Simulation summary

We ran DFT (r2SCAN) on MgNiAl9 (P63/mmc) and found that its mean atomic volume is 17.1 A^3/atom.

When Ca2MgNpO6 (P21/c, No. 14) is calculated with r2SCAN+U, the mean atomic volume is 12.7 A^3/atom.

When CoNi3Si4 (Pm) is calculated with DFT (r2SCAN), the mean atomic volume is 11.8 A^3/atom.

We ran DFT (r2SCAN) on IrNb3Rh2 (P4/mmm, No. 123) and found that its mean atomic volume is 15.7 A^3/atom.

When Ba6Sr2Cu7CoO24 (Pmm2) is calculated with DFT (r2SCAN), the mean atomic volume is 12.2 A^3/atom.

We ran r2SCAN+rVV10 on Cs5Se4Th (C2/m, No. 12) and found that its mean atomic volume is 46.3 A^3/atom.

When Ca2O8Ta2V (C2/c, No. 15) is calculated with r2SCAN+U, the mean atomic volume is 12.3 A^3/atom.

We ran DFT (r2SCAN) on Ag2Ga5Zn5 (C2/m, No. 12) and found that its mean atomic volume is 16.6 A^3/atom.